Simulation summary

According to SOGGA, the (110) facet of La2IrPd (space group No. 225) (film thickness 7.6 Å) (remark: doubtful: it includes the strain energy of another functional's geometry) has a surface energy of 1.04 J/m². According to hybrid DFT (HSE06), the (001) facet of Ti5In6 (space group No. 71) (film thickness 19.8 Å) has a work function of 3.91 eV. According to HISS, MgAgCl3 (space group No. 148) has a calculated smallest direct gap of 5.485 eV. According to DFT-PBEsol, substitutional cobalt on the rhodium site (CoRh) in RhIn2 (space group No. 123) (sublattice concentration 1/8) has a density of states within about 0.4 eV of the Fermi level of 0.510 states/eV per atom. According to DFT (r2SCAN), the (010) facet of Y6PdCu5 (space group No. 65) (film thickness 21.8 Å) has a density of states within about 0.2 eV of the Fermi level of 0.685 states/eV per atom. At the DFT-PBEsol level, the (010) facet of GaNbO4 (space group No. 13) (film thickness 16.7 Å) shows an electron affinity of 4.55 eV. At the vdW-DF2 level, substitutional lithium on the silver site (LiAg) in AgAl4 (space group No. 139) (sublattice concentration 1/5) (remark: doubtful) shows a density of states within about 0.4 eV of the Fermi level of 0.362 states/eV per atom. According to DFT-PBEsol, substitutional cobalt on the vanadium site (Co_V) in karelianite (V2O3) (sublattice concentration 1/16) has a lattice constant a of 4.782 Å, a lattice constant c of 14.15 Å, a mean distance from the doped site to its 6 nearest neighbours of 2.022 Å and a change in volume per atom of -0.283 %. According to HISS, the (100) facet of Sr2CuO2ClI (space group No. 107) (film thickness 7.9 Å) has a work function of 4.66 eV. At the hybrid DFT (HSE06) level, CdAl4As4Se (space group No. 8) (remark: doubtful) shows a mean electron mass of 0.34 electron masses. At the r²SCAN+SOC level, substitutional zirconium on the hafnium site (ZrHf) in Hf2TiTaN (space group No. 123) (sublattice concentration 1/12) (remark: doubtful: it includes the strain energy of another functional's geometry) shows a substitution energy of 0.04 eV. At the DFT-PBEsol level, Cu4Rh2Ti5Al (space group I4mm) shows a net moment of 0.16 μB per atom.